Calculated properties

compound; case; functional; remark; result
Pm-3m TlCl(110) on Pnma YF3(010); -; r2SCAN+rVV10; -; "work per unit area to separate the interface into two free surfaces 0.32 J m⁻²; smallest cross-interface atomic separation 2.80 Å; interface dipole -0.47 eV"
substitutional Sc impurity (Al or Ga site) at the Al0.25Ga0.75As/GaAs(001) interface; 1.56×10¹⁴ per cm²; DFT-r2SCAN; -; "impurity segregation energy (interface minus bulk GaAs) -0.06 eV; impurity segregation energy (interface minus bulk Al0.25Ga0.75As) 0.01 eV; partition energy E_part (in Al0.25Ga0.75As − in GaAs) -0.07 eV; shift of the VBO and CBO (Al0.25Ga0.75As − GaAs) 0.01 eV"
Si(001)/MoSi2(110) heterointerface with As atoms occupying Si sites; 1.12×10¹⁴ per cm²; DFT-r2SCAN; "an idealized interface; this method failed its lab check"; energy difference ΔE (Si site in the bulk-like region of MoSi2 minus main interfacial site) 1.47 eV
MgIr2/InGaAs2(110); -; DFT-r2SCAN; -; interfacial energy 0.55 J m⁻²
HfN/GaN(10-10); -; r2SCAN with HSE06 band edges; this method failed its lab check; "φ_Bn 0.13 eV; φ_Bp 3.02 eV"
NbTe4(110) [P4/mcc] on CuAlTe2(103) [I-42d]; -; r2SCAN+rVV10 with HSE06 band edges; this method failed a lab check: a barrier's change between two metals on one substrate; "φ_Bn 1.61 eV; φ_Bp 0.50 eV"
TiS3(001) [P2_1/m]/As2Se3(010) [P2_1/c] heterostructure; -; r2SCAN+rVV10 with HSE06 band edges; -; "VBM of TiS3 relative to As2Se3 -0.26 eV; CBM of TiS3 relative to As2Se3 -1.13 eV"
Pm-3m ScPt3(100) on Pnma GeS(100); -; r2SCAN+rVV10; -; "smallest cross-interface atomic separation 2.37 Å; interface dipole 0.90 eV"
Sr(111) in contact with N-terminated Ta2N(−12−11) (ε-Fe2N structure); -; r2SCAN+rVV10; -; "reversible work per unit area to separate the interface into two free surfaces 1.73 J m⁻²; angle of contact 0 °; equilibrium interface separation d_eq 1.72 Å"
film of KMgH3(110) [Pm-3m] on CoAl2O4(110) [Fd-3m]; -; r2SCAN+rVV10; -; "work per unit area to separate the interface into two free surfaces 2.21 J m⁻²; smallest cross-interface atomic separation 1.67 Å; interface dipole -1.50 eV"
HfMo2/Si(110); -; r2SCAN with HSE06 band edges; this method failed its lab check; "φ_Bn 0.39 eV; φ_Bp 0.73 eV"
film of HoTe(100) [Fm-3m] on As2Te3(001) [C2/m]; -; r2SCAN+rVV10; -; "smallest cross-interface atomic separation 2.83 Å; interface dipole -0.74 eV"
Pm-3m TaIr3(100) on I4/mmm Ba2ZrO4(001); -; r2SCAN+rVV10; this method failed a lab check: work of separation; work per unit area to separate the interface into two free surfaces 1.56 J m⁻²
crystalline Ti3Mo on amorphous ZrO2 with 7 O/nm² between them; -; r2SCAN with HSE06 band edges; "a learned potential made the glass; doubtful"; φ_Bp 4.213 eV
film of MnF2(101) [P4_2/mnm] on LuPO4(110) [I4_1/amd]; -; r2SCAN+rVV10; -; "work per unit area to separate the interface into two free surfaces 1.28 J m⁻²; smallest cross-interface atomic separation 2.01 Å; interface dipole -1.11 eV"
Ru2B3 on AlAs(110); -; DFT-r2SCAN; -; interfacial energy 1.29 J m⁻²
film of SrMg(100) [Pm-3m] on Cu2CdGeSe4(001) [I-42m]; -; r2SCAN+rVV10; -; "smallest cross-interface atomic separation 2.78 Å; interface dipole -2.19 eV"
ScSn2/AlAs(001); -; DFT-r2SCAN; -; interfacial energy 0.16 J m⁻²
film of MgCu2(111) [Fd-3m] on BaTiF6(11-20) [R-3m]; -; r2SCAN+rVV10; -; "smallest cross-interface atomic separation 1.97 Å; interface dipole -1.38 eV"
Al3Sc(111) in contact with Ta-terminated Ta2N(10−11) (ε-Fe2N structure); -; r2SCAN+rVV10; -; equilibrium interface separation d_eq 1.50 Å
Cs2GeF6(111) [Fm-3m]/K2Pt(111) [Fm-3m] heterostructure; -; r2SCAN+rVV10 with HSE06 band edges; -; "VBM of Cs2GeF6 relative to K2Pt -6.66 eV; CBM of Cs2GeF6 relative to K2Pt 0.31 eV"
film of Ti5Te4(110) [I4/m] on NaH(100) [Fm-3m]; -; r2SCAN+rVV10; this method failed a lab check: work of separation; work per unit area to separate the interface into two free surfaces 0.45 J m⁻²
F-43m BeSe(100) on Fm-3m SrO(100); -; r2SCAN+rVV10 with HSE06 band edges; -; "VBM of BeSe relative to SrO 2.00 eV; CBM of BeSe relative to SrO 0.56 eV"
film of SrSn(010) [Cmcm] on MoO2(100) [P4_2/mnm]; -; r2SCAN+rVV10; -; "work per unit area to separate the interface into two free surfaces 1.56 J m⁻²; smallest cross-interface atomic separation 2.32 Å; ΔΦ (SrSn relative to MoO2) -3.98 eV"